DFT results

| Crystal | Symmetry | Case | Functional | Calculated VBM–CBM gap [eV] |
|---|---|---|---|---|
| BeSnPBi | Cc | - | DFT-PBEsol | 0.00 |
| Cs₂PbF₆ | P3̄m1 | - | HSEsol | 5.89 |
| aluminum orthoniobate(001) | P2/c | 12.2 Å thick layer | DFT-HSE06 | 4.39 |
| Ca₆VO₈ | Fm3̄m | - | SCAN+rVV10 | 0.00 |
| InAlBi₂(110) | I4̄2d | 4.6 Å thick layer | vdW-DF3-opt1 | 0.83 |
| CoRh3As4P4 | P1 | - | DFT-HSE06 | 0.72 |
| TiNb₂Si₂ | P4/mbm | - | DFT-HSE06 | 0.00 |
| Nb₂Pt₂S₆TeSe | Cm | - | r2SCAN+D3(BJ) | 0.00 |